{"formula": "N on the clean (-111) surface of monoclinic HfO2", "case": "θ = 0.76 nm⁻²", "xc": "RPBE-D3//r2SCAN+rVV10", "remark": "not checked against measurements; a bond of the surface opens", "energy of adsorption, negative when adsorption is favorable [eV]": -2.12, "binding energy relative to ½ N2 (negative = more stable than ½ N2) [eV]": 2.94}
{"formula": "SiMe3(NHSiMe3) adsorbed on α-cristobalite SiO2(101) with 4.9 Si-CH3 per nm²", "case": "molecularly adsorbed at 0.61 per nm²", "xc": "HSE06-D3//r2SCAN+rVV10", "remark": "not checked against measurements", "energy of adsorption, negative when adsorption is favorable [eV]": -0.59}